Computed values

1. Pd6P [P4/mmm], (112) surface: r²SCAN work function Φ 5.04 eV
2. ZnPoO3 [R3c, No. 161]: r2SCAN+D4 magnetic moment 0.00 μB per atom
3. SmIrSb [Pnma, No. 62]: r²SCAN (remark: 4f levels left out) calculated Eg 0.00 eV
4. Na3InCl6 [P2_1/c, No. 14]: r2SCAN+rVV10 atomic volume 23.2 Å³/atom
5. CuHgNb2S4 [R3m, No. 160]: r²SCAN ΔEf -0.95 eV/atom
6. KCoO2 [P4/nmm]: r2SCAN+U magnetic moment 0.00 μB per atom
7. Cd2Ta2O7 [Fd-3m]: r²SCAN density 8.27 g/cm^3, decomposition energy ΔEd (compound minus competing phases) -24 meV/atom, energy of cohesion 5.95 eV/atom
8. threefold-coordinated oxygen vacancy adjacent to Nb and Si in polar HfO2 at Δμ(O) = −4 eV: VASP (PBEsol, Makov-Payne) adiabatic detrapping energy of the first captured electron 2.14 eV, vertical excitation energy of the first trapped electron to the conduction band edge 3.05 eV, binding energy E_bind 0.640 eV